DFT results

1. pristine Al(111) surface, etch step CCl4(g) → CCl3 (near the surface, with no covalent bond to it) + Cl (on 1 Al) (CCl4 breaking its C-Cl bond), 1.10 nm^2 surface supercell: rev-vdW-DF2//r2SCAN+rVV10 (remark: not checked against measurements) adsorption energy E_ads prior to reaction, with negative values for exothermic adsorption -0.37 eV
2. complex formation step C₅H₅N + [Ru(H₂O)₆]³⁺ ⇌ [Ru(C₅H₅N)(H₂O)₅]³⁺ + H₂O in aqueous medium, ligand, in any protonation state: pyridine: r2SCAN-D4/SMD//B3LYP-D4 with no outer waters (remark: the same calculation in ωB97M-V/SMD missed its lab check; the method's mean absolute error on like measurements is 8.8 log units) log10 of the stability constant at 25 °C 11.2
3. SrHfO₃ (perovskite), (110) film coherently strained by 0% in plane, P1̄, pseudocubic frame with a ≤ b, monodomain at 0 K and fixed strain: LDA (remark: not checked against measurements) average static dielectric constant 28.1, static dielectric constant ε_s normal to the film plane 28.6, total (electronic + ionic) dielectric constant along a 29.8, static permittivity ε_b 27.4, static permittivity ε_c 27.0
4. clean GaN (112̄0), reaction Be (adatom) + Ga (top layer) → Be (top layer) + Ga (adatom) (an adatom's exchange into the top layer), periodic surface cell, 1.14 nm²: RPBE//r2SCAN+rVV10 (remark: not checked against measurements) forward reaction barrier, E_a,fwd 0.61 eV, backward reaction barrier 2.63 eV